Simulation summary

transition-state theory on HSE06-D3(BJ)//r2SCAN+rVV10 predicts that the reaction O-H* + AlH3(NMe3) → O-AlH2(NMe3)* + H2 (first ligand exchange) on hydroxylated α-Al₂O₃(0001) slab carrying 15.3 bridging OH groups per square nanometre (A_cell = 1.37 nm²) (remark: r2SCAN+rVV10 missed its lab check on barriers; a higher saddle may lie on the way) has a log10(k/s⁻¹) from the adsorbed state at 100 °C of 3.4, a log10(k/s⁻¹) from the adsorbed state at 200 °C of 5.4, a log10(k/s⁻¹) from the adsorbed state at 300 °C of 6.6 and a log10(k/s⁻¹) from the adsorbed state at 400 °C of 7.6. RPBE//r2SCAN+rVV10 predicts that the reaction O-H* + Ta(NtBu)(NEt2)3 → O-Ta(NtBu)(NEt2)2* + HNEt2 (first ligand exchange) on amorphous HfO₂ with 6.7×10¹⁴ OH/cm² (in-plane supercell area 1.19 nm²) (remark: r2SCAN+rVV10 missed its lab check on barriers; a barrierless path may exist; crowded by its periodic images; one patch of a glass that a learned potential made; other bonds change too) has an Eb,rev referenced to the adsorbed products of 0.89 eV. rev-vdW-DF2 predicts that an ordered monolayer of the thiol C8H18S (R-SH → RS* + H*, R = octyl, H* on a surface anion) on uncoated rutile-phase GeO₂(110) (grafting density 4.2 molecules/nm², 3 per simulation cell) (remark: this kind of calculation missed its lab check; sensitive to the slab's thickness; such tilts were far too large; not every molecule is bonded to the surface; protons moved, so the layer isn't quite the equation's product) has an average inclination of the tails to the substrate normal of 38.3 deg. rev-vdW-DF2 predicts that HCOOH* decomposition to HCOO* and H* on the (111) face of rhodium carrying 1.9 acetylacetonate groups per square nanometer (1.57 nm² cell, acac: acetylacetonate) (remark: this method missed its lab check on clean surfaces' barriers; the clean surface's value is doubtful; the clean surface's cell may differ in width) has a transition-state energy relative to that on the clean surface, both referenced to the gas phase of -0.19 eV. PBEsol on HSE06 geometries gives an O vacancy with added NH (charge 0; 0.6 Å into the amorphous Al2O3 from the interface; nearest its centre are H at 0.5 Å, N at 0.5 Å and Al at 2.0 Å) in a stack of a-Al₂O₃-coated a-InGa₃Zn₂O₈ (remark: atoms' shifts narrowly missed their lab check; one small model of the interface; includes a wider rearrangement of the stack) an initial-state contribution to the defect-induced Ga 2p binding-energy shift of an atom 3.1 Å from the defect's center of -0.14 eV, a defect-induced O 1s XPS binding energy shift in the initial-state approximation for the one atom of the lower-valued of 2 types located 3.2 Å from the center of the defect of -0.25 eV, a defect-induced O 1s XPS binding energy shift in the initial-state approximation for the one atom of the higher-valued of 2 types located 3.2 Å from the center of the defect of 0.08 eV, an initial-state contribution to the defect-induced O 1s binding-energy shift of an atom 3.3 Å from the defect's center of 0.57 eV and an initial-state contribution to the defect-induced O 1s binding-energy shift of an atom 3.4 Å from the defect's center of 0.43 eV. harmonic transition-state theory on optB88-vdW//rev-vdW-DF2 predicts that the reaction Ir(CH2CHCHCH)(Cp)* → Ir(Cp)* + CH2CHCHCH* on Ir(100) (remark: the same calculation in rev-vdW-DF2 missed its lab check on barriers) has a log₁₀ of the forward rate constant kf (s⁻¹) at 200 °C of 9.3, a log₁₀ of the forward rate constant kf (s⁻¹) at 300 °C of 9.9, a log₁₀ of the forward rate constant kf (s⁻¹) at 400 °C of 10.4 and a log10 of the reverse reaction rate per site in s⁻¹ at unit coverages and 300 °C of 2.6. PBEsol predicts that the band of the antisymmetric Ga-N stretch of N bonded to three Ga and Si (the higher in wavenumber of 2 such; one mode per cell) at the reacting site after the step SiMe3(NMe2) → SiMe3* + NMe2* on clean GaN(10-10) slab (1.0 nm² per periodic cell) (remark: not checked against measurements; the product may have lower forms; rough, from few k-points) has an IR intensity per cell summed over both in-plane directions of 380 km/mol. r2SCAN on r2SCAN+rVV10 geometries predicts that one NO molecule in amorphous-phase TiSi₂O₆ (at one cell's bottleneck, in a ring of 7 Si and 7 O atoms, centred 1.76 Å from the nearest atom of the undisturbed glass, closest contact N to O 2.48 Å) (remark: not checked against measurements; a learned potential made the glass; the search can miss sites where the gas takes an electron or reacts) has a permeation barrier (highest point on the lowest-barrier path through the glass, relative to the free gas) of 0.87 eV and an ETS − E_min for diffusion (TS: highest point of the easiest path through the glass, min: lowest-energy site) of 1.22 eV. r2SCAN predicts that a vacancy–H defect pair (V_Ti–Hᵢ) in antiferrodistortive strontium titanium trioxide (charge -3, C1 but nearly Cs symmetry, atom: the defect's H, with 1 O as neighbours) (remark: the perfect host has unstable modes in r2SCAN) has an on-site IFC along the stiffest principal axis (rest of the lattice fixed) of 45.6 eV/Å², a self-force constant along the middle principal axis with the rest of the lattice frozen of 1.47 eV/Å², an on-site force constant along the softest direction (all other atoms fixed) of 1.44 eV/Å² and a decrease in harmonic zero-point energy on replacing hydrogen with deuterium of 84 meV. r2SCAN molecular dynamics predicts that the recoil ejection of ZnF from the surface of rearranged form of fluorinated wurtzite ZnO(10-10), with F (kick along the outward normal to the group ZnF as a whole with ligands that it shared with its neighbours, which has 3 Zn-F, 1 Zn-O and 1 F-Zn bonds to the surface and whose Zn lies 1.34 Å below the highest atom, 1.34 nm² cell at 0 K) (remark: not checked against measurements; may be off, as the trajectory didn't conserve energy well; it passes close to another atom; the threshold for a recoil of one of its atoms alone could be quite different) has a threshold kick energy for the Zn to escape as ZnF₂ of 6.03 eV. DD-PBE0 on HSE06 geometries predicts that a vanadium dopant on a Ti site in rutile titanium(IV) oxide (charge 0, spin 1/2, about C2v symmetry, nucleus: Ti with 6 O at 1.94 to 1.98 Å, 3.58 Å from the atom with the most spin, mean of 4 alike) (remark: hardly checked against measurements for such a metal; its structure isn't quite that of the measured centre) has an isotropic hyperfine parameter a for ⁴⁷Ti of -2.34 MHz and an axial component of the ⁴⁷Ti hyperfine tensor, (A∥ − a_iso)/2 of -0.33 MHz. LAK on r2SCAN geometries predicts that an O atom (bonded to 1 In and 3 Ga at 1.83 to 2.60 Å) in amorphous In-Ga-O with In:Ga = 1:2 (pristine, quenched model 4) (remark: such values missed their lab check; a learned potential made the glass; the sign means little, as η is near 1) has a ¹⁷O NMR quadrupolar coupling parameter C_Q of 2.52 MHz. r2SCAN with semicore states predicts that an O atom (bonded to 4 In at 2.16 to 2.26 Å) in amorphous In-Ga-Zn-O (In:Ga:Zn = 5:1:6) (pristine, quenched model 6) (remark: such values missed their lab check; a learned potential made the glass) has a ¹⁷O NMR quadrupolar coupling parameter C_Q of 1.80 MHz. HISS gives an O vacancy with added Cl near the interface of monoclinic HfO2(001) on amorphous SiO2 (0.7 Å into the monoclinic HfO2 from interface 1) (remark: one site in one model; not checked against measurements) an E_bind of Cl (isolated-atom reference, positive = stable against loss of the atom), same charge 0 with and without the atom of 2.21 eV and a binding energy (positive if bound) relative to a free Cl atom (Fermi level at the CBM of monoclinic HfO2) of 2.53 eV. rev-vdW-DF2 predicts that CH2OH adsorbed on Mo(110) precovered with 12.5 CO per nm² (1.12 nm² cell) (remark: this method missed its lab check on clean surfaces) has an E_form (ref. CH₄(g), H₂O(g), H₂(g)) of 1.49 eV and a change in E_ads with respect to the pristine surface (positive = less strongly bound) of 1.02 eV. LAK on r2SCAN geometries gives Zn₂SnO₄ (P₄₁₂₂) with substitutional W_Zn on 3.12% of Zn sites, 7.7×10²⁰ /cm³ (ordered neutral dopants, site CN = 6 (O neighbors), undoped-host lattice (r2SCAN), site sym. 2, w/o SOC) (remark: not checked against measurements) a doping-induced shift of the lowest majority-spin CBM sublevel of -0.126 eV, a majority-spin spectral weight of the lowest CBM sublevel of 48 %, a dopant-induced energy shift of the second-lowest level arising from conduction-band-edge splitting in the majority-spin channel of 0.045 eV and a majority-spin spectral weight of the second-lowest split conduction-band-edge level of 50 %. HSE06 on r2SCAN geometries predicts that a Ga atom (bonded to 4 O; 3.34 Å from the defect) at an O vacancy holding one H (charge -1; as H on metal; the missing O was bonded to 2 Ga and 1 Zn; nearest metals Zn at 1.7 Å, Ga at 1.7 Å, Ga at 2.1 Å, Zn at 3.4 Å and Ga at 3.5 Å) in amorphous Ga-Zn-O with Ga:Zn = 1:1 (remark: such values missed their lab check; a learned potential made the glass; metals trap two of the electrons) has a C_Q (e²qQ/h) of ⁷¹Ga of 12.2 MHz. r2SCAN predicts that a Ga atom (bonded to 4 O; 3.95 Å from the defect) at an O vacancy (charge 0; the missing O was bonded to 1 In and 2 Ga; nearest metals In at 1.8 Å, Ga at 1.8 Å, Ga at 3.0 Å, Ga at 3.1 Å and Ga at 3.5 Å) in amorphous In-Ga oxide (In:Ga = 1:5) (remark: not checked against measurements; a learned potential made the glass; with the core hole its sign may differ) has a Ga 1s XPS binding energy shift (initial-state approximation) referenced to the mean of all Ga sites in the defect-free film of 0.29 eV and an initial-state ΔBE(Ga 1s) vs. the same atom without the defect of -0.19 eV. RPBE on r2SCAN+rVV10 geometries predicts that one Sc atom on free-standing monolayer 1H-MoTe2 with one Te vacancy in the upper face (remark: not checked against measurements) has an Ea for penetration of the sheet from above, from the landing site of 3.29 eV and an out-of-plane diffusion barrier across the sheet from the bottom side, from the landing site of 0.21 eV. r2SCAN on r2SCAN+rVV10 geometries predicts that a T-phase (P42/nmc) Hf₀.₅Zr₀.₅O₂ (101) film with 6 layers of metal ions and vacuum on both sides (indexed on a 3.6 × 3.6 × 5.2 Å cell, Hf and Zr in alternate planes, bare, doped with 1 N for O and 1 F for O per 45 Å² cell, dopants in the second cation layer) (remark: the same calculation in r2SCAN+rVV10 missed its lab check; the doped film is only metastable; the doped film is only metastable with the dopants in the middle) has a ΔE_seg referenced to the centre of the slab (negative favours segregation) of -0.489 eV per N. PBEsol on HSE06 geometries gives a Mg–N defect pair (Mg_Si–N_C) in 4H-carborundum (space group #186) (4H polytype, charge +1, spin 1, on the hexagonal site of C and the quasi-cubic site of Si, about Cs symmetry, nucleus: C with 3 Si at 1.85 to 1.86 Å and 1 Mg at 2.14 Å, 3.4 Å from the atom with the most spin) a carbon-13 contact hyperfine coupling of 10.3 MHz, a dipolar ¹³C hyperfine coupling constant T (A∥ = a_iso + 2T) of 11.1 MHz and a spin-up minus spin-down electron count in the atom's Voronoi cell of 0.250 electrons. rev-vdW-DF2 gives the band of the Si-O stretch of OH bonded to Si (one mode per cell) at the reacting site after the step Hf-O-H* + Ti(OMe)4 → Hf-O-Ti(OMe)3* + MeOH (earlier: HfCl4 binds at O-H and loses Cl as HCl, then H2O replaces the grafted group's Cl with OH, releasing HCl (three times)) on alpha-cristobalite SiO₂ (101) surface carrying 4.9 × 10¹⁴ single silanols/cm² (1.6 nm² per periodic cell) (remark: not checked against measurements; the product may have lower forms) an IR intensity per cell with the field normal to the surface of 49 km/mol. r2SCAN predicts that K on Al's site in wurtzite AlN (space group P63mc) (net spin 1 μB at charge -1 and 0 μB at charge -2) (remark: such barriers missed their lab check, and real ones can be far lower) has a classical barrier to electron trapping by the defect in charge state -1, from configuration-coordinate curves of 1.60 eV. PBEsol on HSE06 geometries gives a Si vacancy (charge 0; 9.3 Å into the Si from the interface; nearest its centre are Si at 2.0 Å, Si at 2.1 Å and Si at 2.1 Å) in a stack of Si₃N₄ layer on the (001) surface of silicon (remark: atoms' shifts narrowly missed their lab check; one small model of the interface) an initial-state contribution to the defect-induced Si 2p binding-energy shift of an atom 2.0 Å from the defect's center of 0.54 eV, a mean defect-induced chemical shift of the silicon 2p binding energy (initial state, 3 atoms at 2.1 Å from the defect centre) of 0.39 eV, an initial-state contribution to the defect-induced Si 2p binding-energy shift of an atom 3.5 Å from the defect's center of 0.24 eV, a mean defect-induced chemical shift of the silicon 2p binding energy (initial state, 3 atoms at 3.6 Å from the defect centre) of 0.22 eV, a mean defect-induced chemical shift of the silicon 2p binding energy (initial state, 4 atoms at 3.8 Å from the defect centre) of -0.07 eV and a mean defect-induced chemical shift of the silicon 2p binding energy (initial state, 4 atoms at 3.9 Å from the defect centre) of -0.10 eV. HSE06 predicts that interstitial O atom in the vicinity of the a-ZrO₂/a-Al₂O₃ interface (charge-dependent bonding (+2: 2 Al + 1 Zr, -2: 3 Al), 0.9 Å within a-Al₂O₃ from interface 1) (remark: one site in one model; the defect moves or rebonds away from this site) has a net spin polarization N↑ − N↓ in charge state +1 of 1 Bohr magnetons, a d_min of the O atom (bond to Al, q = +1) of 1.745 Å, an intrinsic atomic orbital charge, O atom, q = +1 of -0.85 e and a highest Hirshfeld atomic spin density, on O, q = +1 of 0.72 Bohr magnetons. rev-vdW-DF2 gives solid Tl4(OtBu)4 (crystalline molecular solid, P-43n symmetry, primitive-cell Z = 8) a D_calc of 2.909 g/cm3 and a lattice constant of 17.178 Å. PBEsol on r2SCAN geometries predicts that Zn on C's site in WC (space group P-6m2) (rich limits set by the pure elements or spontaneous vacancies, ignoring other compounds) (remark: not checked against measurements) has a solution energy of Zn under W-rich conditions, relative to bulk Zn of 6.23 eV and a solution energy of Zn under C-rich conditions, relative to bulk Zn of 6.72 eV. optB88-vdW//rev-vdW-DF2 predicts that Al(acac)I2 adsorbed on Al/Cu-terminated η2-CuAl(001) (axes b < c < a) (acac: acetylacetonate) (remark: the same calculation in rev-vdW-DF2 missed its lab check; some starts fell apart, so it may be short-lived) has a surface binding energy of the adsorbate, Eb (negative if bound) of -2.60 eV and a ΔE_form, energy zero set by solid Al and CH₄, H₂O, HI and H₂ gases of -1.58 eV. transition-state theory on PBE0-D3(BJ) predicts that the gas-phase reaction Fe(iPr-amd)3 + H2O → Fe(OH)(iPr-amd)2 + HiPr-amd (iPr-amd: N,N'-diisopropylacetamidinato) (remark: not checked against measurements; a ground state's spin is unsure; the barrier from the reactants' complex may be much higher) has a log10(k′/s⁻¹), with k′ the pseudo-first-order rate constant at 100 Pa co-reactant and 200 °C of -0.6, a log10(k′/s⁻¹), with k′ the pseudo-first-order rate constant at 100 Pa co-reactant and 300 °C of -0.2 and a log10(k′/s⁻¹), with k′ the pseudo-first-order rate constant at 100 Pa co-reactant and 400 °C of 0.0. HSE06 gives a silicon vacancy (V_Si) in the vicinity of the Si(001)-Si₂N₂O interface (0.9 Å into the Si from interface 2, at a site bonded to 1 N + 1 O + 2 Si, Fermi level at the VBM of Si, against Si) (remark: one site in one model; includes a wider rearrangement of the stack; not checked against measurements) an E^f (q = -2) of 4.83 eV. rev-vdW-DF2//r2SCAN+rVV10 gives the ligand transfer F* + WCl6 → Cl* + WFCl5, which hands Cl to a top Hf atom (originally bonded to 6 F) on HfF4(100) (1.52 nm² cell) (remark: not checked against measurements) an E(most strongly bound state found) − E(separated reactants) of -0.70 eV and a reaction energy from the deepest bound state found to the separated products of 0.75 eV. PBEsol ΔSCF on r2SCAN+rVV10 geometries predicts that an O atom (in a molecule with no bond to the surface; bonded to C and Si; one of 4 alike) of intact adsorbed Si(OEt)4 on NH₂/NH-terminated β-Si₃N₄(0001) with 6.0 NH₂ nm⁻² and 6.0 NH nm⁻² (at a coverage of 0.67/nm²) (remark: its lab check passed, but had no case like this) has a binding energy Eb of the oxygen 1s level with respect to the vacuum level of the surface without adsorbates (calibrated to one measured line) of 537.11 eV.